| compound | symmetry | system | method | remark | result |
|---|---|---|---|---|---|
| Ga2Al3P5 | I-4m2 | - | HISS | - | computed band-gap energy 2.53 eV |
| W2IrCo | P4/mmm | on the lattice of W2IrRh | r²SCAN | - | electron-phonon resistivity at 300 K 14.0 μΩ·cm |
| AlCoRuNi | Pmmm | - | HSE | doubtful | cell volume per atom 12.5 Å³/atom |
| Cr4Te5Se3 | R3 | - | GGA-PBEsol | - | cell volume per atom 20.9 Å³/atom |
| LaIr2B2N | I4/mmm | - | HSE | - | heat of formation -1.06 eV/atom |
| In4Ga2P3As3 | P3m1 | pressure: 1 GPa | r2SCAN50 | - | computed band-gap energy 3.11 eV |
| RuNiCuAl2 | I4mm | uniaxial [110] strain of +1.2% | GGA-PBEsol | - | computed band-gap energy 0.00 eV |
| LaYSeS | R3m | - | PET-MAD-S 1.6 (machine-learned potential) | - | polycrystalline shear modulus in the Voigt-Reuss-Hill approximation 35.59 GPa; VRH Young's modulus 93.17 GPa; single-crystal elastic constant C11 128.3 GPa; single-crystal elastic constant C12 47.42 GPa; single-crystal elastic constant C13 67.98 GPa; single-crystal elastic constant C33 108.3 GPa |
| Na3TaS2Se2 | Fmm2 | - | vdW-DF2 | - | cell volume per atom 26.5 Å³/atom |
| Ga3BAs2Sb2 | Pmm2 | - | PET-OMAD-S (machine-learned potential) | - | compression modulus 65 GPa |
| Ba2SrMg | F-43m | - | MACE-MPA-0 (machine-learned potential) | - | heat of formation 0.07 eV/atom |
| Hf6W3PdAu2 | Cmmm | - | WC | - | DOS near EF (about ±0.4 eV) 0.752 states/eV per atom |